DFT results

formula	symmetry	method	result
CuNbO3F	#2	r2SCAN	splitting between the top valence band and the next same-spin band 0.16 eV
CaHf4(PO4)6	R-3	r2SCAN + spin-orbit coupling	r²SCAN bandgap including SOC 5.58 eV
BaPt3GaSi	#63	r2SCAN	volume per atom 22 Å³ per atom
Y2ZnS4	Pnma	r2SCAN	pressure coefficient of the band gap dE_g/dP -19.3 meV/GPa; calculated dE_g/d ln V 1.35 eV; calculated volume deformation potential of the minimum direct band gap 1.35 eV; bulk modulus 70.2 GPa
Fe2C	P-31m	r2SCAN	average Bader charge of Fe 0.64 e; average Bader charge of C -1.29 e
RbFeSi3O8	P-1	r2SCAN+U	energy above the hull (EAH) 0.0 meV per atom; crystal density 3.00 g/cm³
Mg4VO5	I4/m	r2SCAN + spin-orbit coupling	V orbital moment for magnetization along the c axis -0.023 μ_B; V orbital moment for magnetization along the a axis -0.022 μ_B
KVO2(SO4)·3H2O	#4	r2SCAN	electron density-of-states effective mass 9.0 m₀; effective conduction band density of states (300 K) 6.7e+20 per cm³; ΔE to next CB 0.00 eV; valence-band hole effective mass 37 m₀; density of states effective mass of holes 23 m₀; N_V (300 K) 2.8e+21 per cm³